[HSE06 on r2SCAN geometries] a-InGaZnO4 (low density, 4.75 g/cc), O atom (bonded to 1 In, 1 Ga and 1 Zn; 3.86 Å from the defect) at interstitial H (charge -1; as H on metal; nearest metals Ga at 1.6 Å, Zn at 2.4 Å, Ga at 3.3 Å, Zn at 3.4 Å and Zn at 3.5 Å) (remark: such values missed their lab check; a learned potential made the glass; usually not the lowest form at this charge): ¹⁷O QCC (C_Q) = -4.40 MHz